Calculated properties

## monoclinic ZrO2 (P21/c), La on Zr's site next to N on O's site, charge -1, spin 1/2, on the O site with 4 Zr at a mean 2.21 Å, about C1 symmetry, nucleus: O with 3 Zr at 2.05 to 2.13 Å, 2.83 Å from the atom with the most spin
HSE results
remark: this charge is never the stable one
local p-channel spin population (PAW-sphere projection): 0.010 electrons

## m-hafnium oxide, pair made of a Sn atom occupying a Hf lattice site and a Sr atom occupying a Hf lattice site, charge -1, spin 1/2, about C1 symmetry, nucleus: O with 1 Sn at 1.99 Å, 1 Hf at 2.08 Å, 1 O at 2.12 Å and 1 Sr at 2.44 Å, 2.12 Å from the atom with the most spin
HSE results
remark: this charge is never the stable one
local p-channel spin population (PAW-sphere projection): 0.388 electrons

## alpha-alumina, pair made of a F atom occupying an O lattice site and a F atom occupying an O lattice site, charge +1, spin 1/2, about C2 symmetry, nucleus: O with 4 Al at 1.85 to 2.00 Å, 3.64 Å from the atom with the most spin
HSE results
remark: this charge is never the stable one
local p-channel spin population (PAW-sphere projection): 0.004 electrons